DFT results

2×1-reconstructed Si(100) surface with each dimer atom capped by a single hydrogen atom, reaction Si-H* + In(acac)3 → Si-In(acac)2* + Hacac (ligand exchange on a hydrogen-ended surface), slab area 1.18 nm² per cell
functional: HSE06-D3(BJ)//r2SCAN+rVV10 with a ωB97M-V cluster correction
remark: not checked against measurements; crowded by its periodic images
energy barrier relative to the adsorbed reactants: 1.93 eV
relative energy of the TS (separated reactants = 0): 1.02 eV
Ea,rev (from adsorbed products): 1.73 eV
overall energy barrier including desorption (largest rise from any state to a subsequent one): 1.93 eV

α-cristobalite SiO₂(101) surface with 4.9 single silanol groups/nm², reaction In-O-H* + SiMe3(NMe2) → In-O-SiMe3* + HNMe2 (next cycle's ligand exchange; following O-H* + InMe3 → O-InMe2* + CH4 and then O-InMe2* + H2O → O-InMe(OH)* + CH4 and then O-InMe(OH)* + H2O → O-In(OH)2* + CH4; the grafted In is bonded to one O and one OH of the surface), slab area 1.63 nm² per cell
functional: rev-vdW-DF2//r2SCAN+rVV10
remark: r2SCAN+rVV10 missed its lab check on barriers; a higher saddle may lie on the way; a lower path may exist; the saddle covers only a later part of the step; the starting surface has a lower form
energy barrier relative to the adsorbed reactants: 0.65 eV
relative energy of the TS (separated reactants = 0): -0.21 eV
overall energy barrier including desorption (largest rise from any state to a subsequent one): 0.87 eV

Ge(110), with one H on each top Ge atom, etch step (*Ge)(*GeH)2Ge(CH3) + H2O(g) → (*Ge)(*GeH)Ge(CH3)(OH) + *GeH2 (H2O breaking the Ge-Ge chain bond), 1.36 nm² cell
functional: r2SCAN+rVV10
remark: this method missed its lab check on barriers; a higher saddle may lie on the way; the saddle covers only part of the step
activation barrier relative to the adsorbed reactants: 2.32 eV
relative TS energy (separated reactants = 0): 2.12 eV
reverse barrier: 0.74 eV

otherwise clean Si(001)-2×1, reaction F* + H* → HF(g) (recombinative desorption) at neighbouring atoms of two dimers in one row (Si-F and Ge-H), slab area 2.36 nm² per cell
functional: rev-vdW-DF2//r2SCAN+rVV10
remark: r2SCAN+rVV10 missed its lab check on barriers; the reference surface relaxed to a lower form
energy barrier: 2.07 eV
Ea,rev (from adsorbed products): 0.13 eV
overall energy barrier including desorption (largest rise from any state to a subsequent one): 2.07 eV